Simulation summary

At the r2SCAN+rVV10 level, trigonal Cu2ThAs2 [P-3m1] shows a magnetization M of 0.00 μB per atom. According to r2SCAN, Zr5H6S4 [I4/mmm] has a magnetization M of 0.00 μB per atom. At the r2SCAN level, monoclinic BaSiBO4F [Cc] shows a magnetization M of 0.00 μB per atom. At the r2SCAN level, tetragonal VTa4C5 [I4/m] shows a magnetization M of 0.00 μB per atom. At the r2SCANh level, monoclinic Pr3CBr5 [C2/m] (remark: 4f moments left out) shows a magnetization M of 0.00 μB per atom. At the r2SCAN+D4 level, triclinic Nb2Ta3O11BrF [P1] shows a magnetization M of 0.00 μB per atom. At the r2SCAN level, orthorhombic Al2GaFeMn2 [Amm2] shows a magnetization M of 0.00 μB per atom. At the r2SCAN level, hexagonal CoEuP [P6_3/mmc] shows a magnetization M of 1.86 μB per atom. According to r2SCAN, cubic Nb4Cu3O12 [Im-3] (remark: the magnetic order is undecided) has a magnetization M of 0.05 μB per atom. At the r2SCAN level, cubic Co31Mn32 [Im-3m] shows a magnetization M of 2.03 μB per atom. At the r2SCAN+rVV10 level, HgGaS2Cl [I-4] shows a magnetization M of 0.00 μB per atom. According to r2SCAN, cubic Zn3Pt12Y [Im-3m] has a magnetization M of 0.00 μB per atom. According to r2SCAN, cubic Ti2C (dititanium carbide) [Fd-3m] has a magnetization M of 0.00 μB per atom. At the r2SCAN+rVV10 level, RbCdBO3 [P213] shows a magnetization M of 0.00 μB per atom. At the r2SCAN level, cubic Cu3LiN [Pm-3m] shows a magnetization M of 0.00 μB per atom. At the r2SCAN+rVV10 level, In3W2Te3Se4 [P-6] shows a magnetization M of 0.00 μB per atom.